Calculated properties

BaCO₃ [R32]
functional: r2SCAN
calculated least direct gap: 4.78 eV

AlOI [Pca2₁], gap: G0W0, wavelength: 230, thickness: 500
functional: r2SCAN+rVV10
calculated Kane energy of the transition across the least direct gap: 0.55 eV